We ran r²SCAN on AuPt3B (R-3m) and found that its volume-normalised absorption cross-section of a small spherical particle in water over 400–700 nm is 20 μm²/μm³ and its volume-normalised absorption cross-section of a small spherical particle in water over 700–1350 nm is 4.1 μm²/μm³.

We ran r²SCAN on In2ZnPt2NiZr3 (Amm2) and found that its volume-normalised absorption cross-section of a small spherical particle in water over 400–700 nm is 13 μm²/μm³ and its volume-normalised absorption cross-section of a small spherical particle in water over 700–1350 nm is 3.9 μm²/μm³.